DFT results

wurtzite aluminum nitride, Va<sub>N</sub>–Sc<sub>Al</sub>, charge -2, spin 1/2, about C1 symmetry, nucleus: Al with 3 N at 1.95 to 1.98 Å, 2.77 Å from the atom with the most spin | DD-PBE0 on HSE06 geometries | ²⁷Al C<sub>Q</sub>: -5.63 MHz | ∫(ρ↑ − ρ↓) dV over the atom's Voronoi cell: 0.171 electrons